Calculated properties

[r²SCAN] Zr₅TiN₆ (space group C2/m, no. 12), single manganese impurity atom: ΔH_sol(Mn) = -0.60 eV, solution energy of Mn at the solubility limit = -0.29 eV, relaxation volume of the Mn solute = 2.5 Å^3
[r²SCAN] Ti₃GaC (space group Cmcm, no. 63), single manganese impurity atom: ΔH_sol(Mn) = 0.24 eV, solution energy of Mn at the solubility limit = 0.49 eV, relaxation volume of the Mn solute = 0.1 Å^3
[r²SCAN] Zr3C2 (space group R-3m), dilute Mn solute: ΔH_sol(Mn) = 1.41 eV, solution energy of Mn at the solubility limit = 1.61 eV, relaxation volume of the Mn solute = -4.9 Å^3
[r²SCAN] V₃SiC (space group Cmcm, no. 63), single manganese impurity atom: ΔH_sol(Mn) = 0.54 eV, solution energy of Mn at the solubility limit = 0.66 eV, relaxation volume of the Mn solute = 0.1 Å^3
[r²SCAN] CoNi₃Si₈ (space group Pm-3m, no. 221), single manganese impurity atom: ΔH_sol(Mn) = -0.94 eV, solution energy of Mn at the solubility limit = -0.15 eV, relaxation volume of the Mn solute = 1.5 Å^3
[r²SCAN] FeAlSi2 (space group Cmcm), dilute Mn solute: ΔH_sol(Mn) = -0.65 eV, solution energy of Mn at the solubility limit = 0.26 eV, relaxation volume of the Mn solute = 2.1 Å^3
[r²SCAN] Hf₄TaN₄ (space group I4/m, no. 87), single manganese impurity atom: ΔH_sol(Mn) = 1.20 eV, solution energy of Mn at the solubility limit = 1.47 eV, relaxation volume of the Mn solute = -0.5 Å^3
[r²SCAN] Zr2TiN (space group Immm), dilute Mn solute: ΔH_sol(Mn) = 0.88 eV, solution energy of Mn at the solubility limit = 1.14 eV, relaxation volume of the Mn solute = -3.3 Å^3
[r²SCAN] YZrRu₂ (space group P4/mmm, no. 123), single manganese impurity atom: ΔH_sol(Mn) = 0.46 eV, solution energy of Mn at the solubility limit = 0.66 eV, relaxation volume of the Mn solute = 5.4 Å^3